{"compound": "surface step CCHCHCHCC* + O* → CCCHCHCC* + OH* on the (111) face of molybdenum", "method": "RPBE//rev-vdW-DF2", "activation barrier from the separately adsorbed reactants [eV]": 1.37}
{"compound": "α-quartz SiO2(0001) with 9.7 geminal silanols per nm²", "system": "C atom (in C12H33N4Zr; bonded to 3 H and C; C-C 1.52 Å; one of 3 alike) of reacted Zr(NEtMe)4 (turned into C12H33N4Zr (with H from the slab, on O)), coverage 0.70 per nm²", "method": "HSE06 ΔSCF on r²SCAN+rVV10 geometries", "remark": "not checked against measurements; other products may be lower", "core-level C 1s binding-energy shift (relative to C bonded to 3 H and C in gaseous Zr(NEtMe)4) [eV]": -0.07}
{"compound": "arsenic triselenide (As2Se3)", "space_group": "C2/m, No. 12", "system": "sodium in an interstitial position (Na_{i})", "method": "DD-RSH-CAM", "remark": "a lower state may be missing; this method missed its lab check", "highest stable charge [e]": 1, "lowest stable charge [e]": 0.00}
{"compound": "otherwise H-covered Si(110)", "system": "band of the Si-H stretch of SiH bonded to three Si (2 modes per cell) at the reacting site before the step SiH2Cl2(g) → SiH2Cl* + Cl* (at two bonded surface atoms (bare Si and bare Si)), 1.3 nm² cell", "method": "rev-vdW-DF2", "mean length of the stretching bonds [Å]": 1.507}
{"compound": "amorphous indium gallium zinc oxide with an atomic ratio of In:Ga:Zn = 1:1:4", "system": "O atom (neighbours Ga at 1.83 Å (which has 3 O), Zn at 1.99 Å (5 O), Zn at 2.07 Å (4 O), Zn at 2.14 Å (5 O); 2.78 Å from the defect) at interstitial H (charge -1; as H on metal; nearest metals Ga at 1.6 Å, Zn at 2.6 Å, Zn at 2.9 Å, Zn at 3.0 Å and Zn at 3.0 Å)", "method": "r2SCAN", "remark": "not checked against measurements; a learned potential made the glass; usually not the lowest form at this charge; without the cell's charged background, about 0.2 eV higher per unit of positive charge; with the core hole its sign may differ", "initial-state O 1s binding-energy shift (relative to its element's mean in the defect-free film) [eV]": -0.27, "initial-state O 1s binding-energy shift (relative to the same atom without the defect) [eV]": -0.31}
{"compound": "m-hafnium oxide", "system": "hydrogen in an interstitial position paired with fluorine substituting for oxygen (H_{i}–F_{O}), on the O site with 3 Hf neighbours at a mean 2.08 Å, net spin 1 μB at charge -1 and 0 μB at charge -2, in a metastable form at charge -2", "method": "r2SCAN", "remark": "one charge is never the lowest (negative U); one charge would lose its carrier to a band; such energies were too low in their lab check", "vertical photoionization energy (electron release from charge -2) [eV]": 0.36}
{"compound": "SiCl3 adsorbate on Mo3Si(110), Si-terminated", "method": "rev-vdW-DF2", "shortest bond from adsorbate Si to surface Mo [Å]": 2.50, "shortest bond from adsorbate Cl to surface Mo [Å]": 2.63, "longest Cl-Si bond length within the adsorbate [Å]": 2.27}
{"compound": "gas-phase reaction ZrCl3(NiPr2) → ZrCl3 + NiPr2", "method": "PBE0-D3(BJ)", "remark": "not checked against measurements", "bond dissociation enthalpy at 298 K [kJ/mol]": 374.4, "reaction entropy at 298 K and 1 bar [J/(mol K)]": 197}
{"compound": "the reaction CH2NH* → CH2* + NH* on Si-terminated ZrSi2(021) (axes c < a < b)", "method": "harmonic transition-state theory on optB88-vdW//rev-vdW-DF2", "remark": "the same calculation in rev-vdW-DF2 missed its lab check on barriers", "log10 of the forward rate constant in s⁻¹ (200 °C)": 5.3, "log10 of the forward rate constant in s⁻¹ (300 °C)": 6.7, "log10 of the forward rate constant in s⁻¹ (400 °C)": 7.8, "log10 of the backward rate constant in s⁻¹ (300 °C, per site at unit coverages)": -3.8, "log10 of the reaction probability per collision from the gas (300 °C)": 0.0}
{"compound": "TiN(111), with a full layer of O in the places of the next N, and H on one O in three", "system": "MoCl5 adsorbed on a full inhibitor layer of trimethoxy(propyl)silane (bound by Si(nPr)(OMe)3 + H* → SiC5H13O2* + CH4O; 1.8 per nm²), less one molecule per cell,, 1.62 nm² cell", "method": "r²SCAN+rVV10", "remark": "the adsorbed precursor is ionized, so this holds only at about one per cell", "shortest distance from the molecule's Cl to the surface's H [Å]": 1.92, "height of the precursor's Mo above the undisturbed layer's top heavy atom [Å]": 0.1, "net Bader charge of the adsorbed molecule [e]": -0.82}
{"compound": "L12 Ga3Lu", "system": "(001) top surface, current in that plane and perpendicular to [100], single crystal with fully diffuse surfaces", "method": "r²SCAN + a Boltzmann size-effect model", "remark": "not checked against measurements; its bulk resistivity comes from a calculation that missed its lab check", "thin-film resistivity at 295 K (5 nm thick) [μΩ cm]": 21.2, "thin-film resistivity at 295 K (10 nm thick) [μΩ cm]": 17.0, "thin-film resistivity at 295 K (20 nm thick) [μΩ cm]": 14.7}
{"compound": "Cl_O defect in a-Ga-Zn-O (Ga/Zn = 1/2)", "system": "at an O site originally bonded to Ga at 1.85 Å, Zn at 1.97 Å, Zn at 2.02 Å, Zn at 2.12 Å", "method": "r2SCAN", "remark": "a learned potential made the glass; not checked against measurements; one site in one model", "reaction energy of filling the O vacancy (negative if favourable) (from ½Cl2, charge 0 when empty and +1 when filled, Fermi level at the conduction band minimum) [eV]": -2.25, "reaction energy of filling the O vacancy (negative if favourable) (from ½Cl2, charge +2 when empty and +1 when filled, Fermi level at the conduction band minimum) [eV]": -2.25}
{"compound": "bare Ru(0001)", "system": "reaction Ru(dmbd)(CO)3 → Ru(dmbd)(CO)2* + CO* (Ru(dmbd)(CO)3 = tricarbonyl(2,3-dimethylbutadiene)ruthenium) at a full inhibitor layer of butylphosphonic acid (bound by BuPO3H2 → PC4H10O3* + ½ H2; 5.7 per nm²), 1.57 nm² cell, gas at 10 Pa", "method": "transition-state theory on r²SCAN+rVV10", "remark": "not checked against measurements; a surface atom is drawn up, over an unknown barrier; from a constrained structure, not a true saddle; includes a rearrangement of the surface; other bonds change too; the reference layer relaxed to a lower form; the top may be a constrained point on the way into the layer; with estimated vibrations", "Arrhenius activation energy of the reaction from the adsorbed state (250 °C) [eV]": 6.31, "log10 of the prefactor of the reaction from the adsorbed state in s⁻¹ (250 °C)": 11.7, "log10 of the rate constant of the reaction from the adsorbed state in s⁻¹ (250 °C)": -49.1, "log10 of the reaction probability per collision (250 °C)": -62.8}
{"compound": "subsurface interstitial P under the Si-terminated MnP-type RhSi(011) surface", "system": "axes b < a < c, 1.3 P atoms/nm², most stable site 2.15 to 4.3 Å deep", "method": "BEEF-vdW on rescaled rev-vdW-DF2 geometries", "remark": "the same calculation in rev-vdW-DF2 missed its lab check on pure metals; a whole plane shifted sideways, so it may depend on the slab's size; metastable, as a structure with a displaced host atom lies lower", "absorption energy (P taken from gaseous PH3 minus 3/2 H2, negative if exothermic) [eV]": 2.28, "energy relative to P on the surface [eV]": 3.11}
{"compound": "isolated W adatom on W(110) with 0.25 ML of Ru substituted into the surface layer", "method": "transition-state theory on r²SCAN+rVV10", "remark": "not checked against measurements; the added element's arrangement is assumed", "rate per path of hopping in the easiest direction (25 °C) [s⁻¹]": 2.5e-10, "rate per path of hopping in the easiest direction (100 °C) [s⁻¹]": 6.5e-06, "rate per path of hopping in the easiest direction (250 °C) [s⁻¹]": 0.69, "rate per path of hopping in the easiest direction (400 °C) [s⁻¹]": 420}
{"compound": "fluorine-terminated rutile SnO2(110) at 9.3 F nm⁻²", "system": "reaction Sn* + 4 F* + 4 SiCl4(g) → Sn vacancy + SnCl4(g) + 4 SiFCl3(g) at a top Sn atom (originally bonded to 5 O and 1 F), 1.29 nm² cell", "method": "rev-vdW-DF2//r²SCAN+rVV10", "remark": "r2SCAN+rVV10 missed its lab check on which materials etch; sensitive to the slab's thickness; the last uptake includes an O atom's return to its site", "overall reaction energy per atom removed [eV]": 1.30}
{"compound": "cleavage of the Ge–Ge bond in Ge(GeH3)2(OH)-GeH3 (Ge cluster model) by HF in aqueous solution", "system": "3 further explicit waters, etchant at 1 mol/L, an alternative to the lowest path found, direct path with no adduct", "method": "r²SCAN-D4/SMD//B3LYP-D4", "remark": "this method missed its lab check; rough, as a constrained structure stands in for a saddle; ωB97M-V's barriers for Ge and SiGe are far above those from measured etch rates", "Gibbs energy barrier at 25 °C (largest rise from the reactants or any minimum reached first) [kJ/mol]": 133.5}
{"compound": "potassium (K)", "space_group": "Cmcm, No. 63", "system": "r2SCAN structure, axes a < b < c", "method": "LAK", "remark": "in the main functional it relaxed into a higher symmetry", "ballistic conductance per area (across the (001) plane) [×10¹⁵ S/m²]": 0.325, "ballistic conductance per area (across the (100) plane) [×10¹⁵ S/m²]": 0.326, "ballistic conductance per area (across the (010) plane) [×10¹⁵ S/m²]": 0.326, "ballistic conductance per area (across the (110) plane) [×10¹⁵ S/m²]": 0.326, "ballistic conductance per area (across the (101) plane) [×10¹⁵ S/m²]": 0.327, "ballistic conductance per area (across the (011) plane) [×10¹⁵ S/m²]": 0.327}
{"compound": "4H-silicon carbide", "space_group": "P63mc, No. 186", "system": "tungsten in an interstitial position (W_{i})", "method": "DD-RSH-CAM", "remark": "a lower state may be missing; spin-orbit coupling matters here, and is left out; less sure for a partly filled d or f shell; this method missed its lab check", "transition level above valence band (+3/+2) [eV]": 0.70, "transition level below conduction band (+3/+2) [eV]": 2.63, "transition level above valence band (+2/+1) [eV]": 1.30, "transition level below conduction band (+2/+1) [eV]": 2.03, "transition level above valence band (+1/0) [eV]": 2.06, "transition level below conduction band (+1/0) [eV]": 1.28}
{"compound": "gaseous IrH(chd)", "system": "name: (1,3-cyclohexadiene)hydridoiridium", "method": "ωB97X-D3(BJ)", "zero-point energy [eV]": 3.620}
{"compound": "nickel monoaluminide (NiAl)", "space_group": "Pm-3m, No. 221", "system": "fluorine in an interstitial position (F_{i})", "method": "PBEsol", "remark": "not checked against measurements", "formation energy relative to that of F's most stable site (extreme Ni-rich limit, where a native defect costs no energy) [eV]": 1.05, "formation energy relative to that of F's most stable site (extreme Al-rich limit, where a native defect costs no energy) [eV]": 2.04, "formation energy relative to that of F's most stable site (chemical potentials midway between their two extremes) [eV]": 1.54}
{"compound": "the gas-phase dissociative electron attachment e⁻ + HMe-amd → CH3NHC(CH3)NCH2⁻ + H", "system": "parent molecule: N,N'-dimethylacetamidine", "method": "CCSD(T)//ωB97X-D3(BJ)", "remark": "not checked against measurements", "thermochemical threshold energy at 0 K [eV]": 3.54}
{"compound": "H atom transfer from adsorbed SiH2Br2 to the Si-terminated TaSi2(10-12) surface, leaving SiHBr2*", "method": "harmonic transition-state theory on RPBE//rev-vdW-DF2", "remark": "it probably has a faster way to split", "log10 of the forward rate constant in s⁻¹ (200 °C)": 13.0, "log10 of the forward rate constant in s⁻¹ (300 °C)": 13.0, "log10 of the forward rate constant in s⁻¹ (400 °C)": 13.1, "log10 of the backward rate constant in s⁻¹ (300 °C, per site at unit coverages)": 10.1, "log10 of the reaction probability per collision from the gas (300 °C)": -4.0}
{"compound": "an isolated pair of neutral S and Lu atoms", "system": "lowest electronic state found, classical scattering by the repulsive part of the potential, by centre-of-mass energy", "method": "scalar-relativistic CCSD(T)", "remark": "not checked against measurements; less sure, as one determinant describes the pair poorly", "momentum-transfer cross section (at 100 eV) [Å²]": 4.01, "momentum-transfer cross section (at 300 eV) [Å²]": 2.47, "momentum-transfer cross section (at 1000 eV) [Å²]": 1.30}
{"compound": "the aqueous cleavage of the Si-O bond of Si(OH)3-OSi(OH)3 (a cluster model of SiO2) by OH⁻", "system": "3 further explicit waters, etchant at 1 mol/L, an alternative to the lowest path found, associative path", "method": "LC-ωPBE-D3(BJ)/SMD//B3LYP-D4", "remark": "this method missed its lab check", "Gibbs energy barrier at 25 °C (largest rise from the reactants or any minimum reached first) [kJ/mol]": 58.2}
{"compound": "gas-phase ligand-exchange reaction WCl6 + Al(CH3)3 → W(CH3)Cl5 + Al(CH3)2Cl", "method": "transition-state theory with Eckart tunneling on r²SCAN-D4//ωB97X-D3(BJ)", "remark": "not checked against measurements", "log10 of the rate constant in cm³ molecule⁻¹ s⁻¹ (100 °C, high-pressure limit)": -25.1, "log10 of the rate constant in cm³ molecule⁻¹ s⁻¹ (200 °C, high-pressure limit)": -23.0, "log10 of the rate constant in cm³ molecule⁻¹ s⁻¹ (300 °C, high-pressure limit)": -21.5, "log10 of the rate constant in cm³ molecule⁻¹ s⁻¹ (400 °C, high-pressure limit)": -20.4}
{"compound": "disilicon dinitride oxide (Si2ON2)", "space_group": "Cmc21, No. 36", "system": "calcium substituting for silicon (CaSi), with the pure elements as reservoirs", "method": "HSE06", "remark": "not checked against measurements", "formation energy with Fermi level in mid gap [eV]": 3.86, "most stable charge with Fermi level in mid gap [e]": -2, "formation energy with Fermi level at valence band top (charge 0) [eV]": 6.67, "formation energy with Fermi level at valence band top (charge -1) [eV]": 8.17, "formation energy with Fermi level at valence band top (charge -2) [eV]": 10.46}
{"compound": "formation of GeH2(NH2)(SiH3) and SiH4 from NH3 and GeH2(SiH3)2 in aqueous solution", "system": "undissociated molecules at 1 mol/L in pure water, no explicit solvent", "method": "PBE0-D3(BJ)/SMD//B3LYP-D4", "remark": "checked against only a few measurements", "Gibbs energy of reaction at 25 °C [kJ/mol]": 36.1}
{"compound": "gaseous YI2", "method": "PBE0-D3(BJ)", "dipole moment [D]": 2.64, "HOMO energy [eV]": -5.14, "calculated HOMO-LUMO gap [eV]": 2.53, "zero-point energy [kJ/mol]": 2.6, "standard entropy at 298 K [J/(mol K)]": 345, "harmonic wavenumber of the strongest infrared band [cm-1]": 239}
{"compound": "amorphous Si3N4 film surface with NH2 and NH site densities of 4.3 and 4.3 nm⁻², respectively", "system": "reaction [C5H9O2]* + MoCl5 → Cl* + [C5H9O2]MoCl4 at a full inhibitor layer of pivalic acid (bound by tBuCOOH + NH2* → C5H9O2* + NH3; 3.4 per nm²), less one molecule per cell,, 1.16 nm² cell, gas at 10 Pa", "method": "transition-state theory on optB88-vdW//r²SCAN+rVV10", "remark": "not checked against measurements; its edge-sharing tetrahedra may be unusually reactive; one patch of a glass that a learned potential made; the slab has a lower form; with estimated vibrations", "log10 of the rate constant of the reaction from the adsorbed state in s⁻¹ (400 °C)": -8.3}
{"compound": "amorphous In-Ga oxide (In:Ga = 1:1)", "system": "Ga atom (bonded to 5 O at 1.81 to 2.11 Å), defect-free, quenched sample 4", "method": "r2SCAN", "remark": "such values missed their lab check; a learned potential made the glass", "quadrupole coupling C_Q of ⁷¹Ga [MHz]": -19.0, "field-gradient asymmetry η": 0.70}
{"compound": "[Pd(NH3)4]2+ in water", "system": "square planar, singlet", "method": "ωB97M-V/SMD//B3LYP-D4 with no outer waters", "Wiberg bond order from Pd to ammonia": 0.38}